Simulation summary

Within r²SCAN+U+rVV10, monoclinic O6 Ti2 V1 (C2/m) is found to have a formation energy per atom of -2.98 eV/atom.